Calculated properties

## MgSn2GeO4 (space group I4mm)
rVV10 results
hole effective mass (harmonic mean over directions): 1.915 mₑ
maximum zone-centre phonon frequency ω_max of the modelled cell: 545.7 cm^-1

## Ti3In5 (space group Pmmm, #47)
r²SCAN results
unit-cell edge length a: 4.218 Å
unit-cell parameter b: 4.352 Å
unit-cell edge length c: 8.681 Å
density: 7.479 g/cm3
mean NN distance: 2.963 Å

## Mg3ZnIn2 (space group P4/mmm)
HSE06 results
wavenumber of the lowest-lying optical phonon at the Brillouin zone centre (negative if imaginary): 39.76 cm^-1

## Mg2CdHg4S7 (space group R3m, #160), +1.5% biaxial strain in the (0001) plane, other dimensions held
r²SCAN results
remark: without LO-TO splitting
maximum zone-center phonon frequency (no LO-TO splitting): 368 cm^-1

## AgTlTe (space group P-6m2, #187)
PET-OMat-S (machine-learned potential) results
polycrystalline shear modulus in the Voigt-Reuss-Hill approximation: 9.72 GPa
Hill-averaged Young's modulus: 25.93 GPa
ΔE relative to Pnma: 15.74 meV atom⁻¹
ν (Hill average): 0.333
polycrystalline longitudinal sound velocity: 2.244 km/s
isotropic aggregate VS: 1.122 km/s

## B19 TiPd (space group Pmma), -1.2% biaxial strain in the (100) plane
PET-MAD-S 1.6 (machine-learned potential) results
wavenumber of the lowest-lying optical phonon at the Brillouin zone centre (negative if imaginary): 93.96 cm^-1

## GaAl5N3As3 (space group P3m1, #156)
PBEsol results
E_form: -0.53 eV per atom

## W2CoB2 (space group Immm, #71)
LDA results
density of states within about 0.2 eV of the Fermi energy: 0.467 states/eV per atom